DFT results

At the PBEsol level, Ga<sub>2</sub>B<sub>2</sub>AsBi<sub>3</sub> [C2, #5] (remark: without LO-TO splitting) shows a top zone-centre optical mode of 554 cm-1. At the PBEsol level, Li<sub>2</sub>BaCaAs<sub>2</sub> [P-3m1, #164] (remark: without LO-TO splitting) shows a top zone-centre optical mode of 395 cm-1. According to r2SCAN, In<sub>4</sub>PNSb<sub>2</sub> [R3m, #160] (remark: without LO-TO splitting) has a top zone-centre optical mode of 512 cm-1. At the PET-MAD-S 1.6 (machine-learned potential) level, Zn<sub>4</sub>SSe<sub>2</sub>Te [Pmm2, #25] (remark: without LO-TO splitting) shows a top zone-centre optical mode of 289 cm-1. At the PET-MAD-S 1.6 (machine-learned potential) level, Sc<sub>2</sub>Zn<sub>2</sub>AsSbO<sub>2</sub> [P4mm, #99] (remark: without LO-TO splitting) shows a top zone-centre optical mode of 517 cm-1. According to SevenNet-l3i5 (machine-learned potential), Cd<sub>2</sub>Hg<sub>2</sub>SeS<sub>2</sub>Te [Pm, #6] ([010] axis strained uniaxially by -1%) (remark: without LO-TO splitting) has a top zone-centre optical mode of 242 cm-1. At the HSE06 level, HgInAlTe<sub>4</sub> [I-4, #82] (remark: without LO-TO splitting) shows a top zone-centre optical mode of 317 cm-1. According to r2SCAN, Pb<sub>2</sub>Zn<sub>2</sub>S<sub>3</sub>Se [P3m1, #156] (remark: without LO-TO splitting) has a top zone-centre optical mode of 309 cm-1. According to SevenNet-l3i5 (machine-learned potential), ordered SrSe<sub>0.25</sub>Te<sub>0.75</sub> [Cmmm, #65] (constrained to the Ba<sub>4</sub>SeTe<sub>3</sub> lattice) (remark: without LO-TO splitting) has a top zone-centre optical mode of 112 cm-1. At the PBEsol level, CuSn<sub>5</sub> [Cmmm, #65] (constrained to the AgSn<sub>5</sub> lattice) (remark: without LO-TO splitting) shows a top zone-centre optical mode of 112 cm-1. According to PBEsol, HfRu<sub>4</sub>Zn<sub>2</sub>Ge [P4/mmm, #123] (remark: without LO-TO splitting) has a top zone-centre optical mode of 264 cm-1. At the r2SCAN+rVV10 level, Sn<sub>2</sub>Sc<sub>2</sub>Se<sub>5</sub> [P-3m1, #164] (remark: without LO-TO splitting) shows a top zone-centre optical mode of 268 cm-1. At the PBEsol level, WRu<sub>2</sub>Zn [Fm-3m, #225] (under an applied pressure of 2.5 GPa) (remark: without LO-TO splitting) shows a top zone-centre optical mode of 250 cm-1. According to PET-MAD-S 1.6+D3(BJ) (machine-learned potential), In4N3P [Pm] (remark: without LO-TO splitting) has a top zone-centre optical mode of 554 cm-1. According to PBEsol, PbZnS<sub>2</sub> [Pmn2<sub>1</sub>, #31] (remark: without LO-TO splitting) has a top zone-centre optical mode of 335 cm-1. According to PET-OMAD-S (machine-learned potential), CsF2 [I4/mmm] (remark: doubtful: the differences between the cells may be largely numerical noise or rounding; without LO-TO splitting) has a top zone-centre optical mode of 367 cm-1.